Calculated properties

formula & space group & system & theory & electronic DOS in a window of about ±0.4 eV centered on the Fermi energy [states/eV per atom] \\
\hline
hexagonal ZrCo₃Si₂ & No. 191 & - & vdW-DF2 & 0.684 \\
tetragonal TaRhAl₂ & No. 123 & Hf-on-Ta substitution, 1/8 substitution & TPSS & 0.330 \\